Calculated properties

Calculations on B7P2As3Sb2 [R3m] with hybrid DFT (HSE06) yield a conduction-band effective mass of 0.31 m_0.
Calculations on CuCdGaS3 [Cm] with SOGGA yield a conduction-band effective mass of 0.09 m_0.
With DFT (r2SCAN), we obtain for Cs2SnBr3ClI2 [#42] a conduction-band effective mass of 0.38 m_0.
Calculations on ordered Mg0.25Cd0.75S0.5Te0.25Se0.25 [#8] with DFT (LDA) yield a conduction-band effective mass of 0.10 m_0.
Calculations on potassium palladium selenide (K2PdSe2) [#36] with r2SCAN+D3(BJ)-ATM yield a conduction-band effective mass of 0.66 m_0.
With r2SCAN+D3(BJ)-ATM, we obtain for TiAsPS6 [#146] a conduction-band effective mass of 2.30 m_0.
With MGGAC, we obtain for Ga5SbAs4 [I-4] (remark: doubtful) a conduction-band effective mass of 0.09 m_0.
With GAM, we obtain for TlHBr [#71] a conduction-band effective mass of 0.48 m_0.
Calculations on K3AgZn2Se4 [Cm] with DFT (r2SCAN) yield a conduction-band effective mass of 0.23 m_0.
Calculations on potassium sodium magnesium telluride (KNaMgTe2) [#119] with DFT (PBEsol) yield a conduction-band effective mass of 0.20 m_0.
With DFT (PBEsol), we obtain for titanium hafnium carbide (Ti2Hf5C7) [#160] a conduction-band effective mass of 0.41 m_0.
Calculations on SnSi5C6 [#157] with DFT (r2SCAN) yield a conduction-band effective mass of 0.38 m_0.
With GFN1-xTB (tight binding), we obtain for B2NP [I-42d] a conduction-band effective mass of 0.69 m_0.
With DFT (r2SCAN), we obtain for CsRb2TeF [#123] a conduction-band effective mass of 0.28 m_0.
Calculations on CaBiO2Cl [#63] with MVS yield a conduction-band effective mass of 0.73 m_0.
With r2SCAN+rVV10+SOC, we obtain for Ga4PAs2Sb [I-4] a conduction-band effective mass of 0.06 m_0.